Simulation summary

According to DFT (r2SCAN), Co substituting for Al in ordered Ga0.75Al0.25P (P-43m) (ordered alloy) has a distance between Co and its nearest neighbor P in the -2 charge state of 2.25 Å and a Co off-site displacement, q = -2 of 0.12 Å.
According to DFT (r2SCAN), Co on Al's site in InAlP2 (P-4m2) (remark: this charge state isn't settled) has a distance between Co and its nearest neighbor P in the 0 charge state of 2.28 Å and a Co off-site displacement, q = 0 of 0.01 Å.